| compound | case | functional | remark | Voronoi spin population of the atom [electrons] | p-projected spin magnetization within the atom's PAW sphere [electrons] | d-orbital spin population in the atom's PAW sphere [electrons] |
|---|---|---|---|---|---|---|
| diamond cubic silicon | indium substitutional adjacent to a carbon interstitial, charge 0, spin 1/2, about Cs symmetry, nucleus: In with 5 Si at 2.54 to 3.02 Å, part of the defect, 3.92 Å from the atom with the most spin | DFT-HSE06 | sensitive to the k-mesh | 0.000 | -0.001 | 0.001 |